DFT-r2SCAN predicts that Li$_{12}$Al$_{3}$Si$_{4}$ (I$\bar{4}$3d, cubic) has a root-mean-square Fermi velocity of 3.83 10⁵ m/s, a plasma frequency along a of 2.74 eV, a plasma frequency along b of 2.74 eV and a plasma frequency along c of 2.74 eV.